DFT results

With r2SCAN, we obtain for the ($\mathrm{V_{O}}$ + $\mathrm{Nb_{Hf}}$) complex in monoclinic hafnia in P2$_{1}$/c a binding energy of the complex (positive = bound) for ($\mathrm{Nb_{Hf}}$-$\mathrm{V_{O}}$) (q = -3) from $\mathrm{Nb_{Hf}}$ (q = -1) + $\mathrm{V_{O}}$ (q = -2) of 0.66 eV.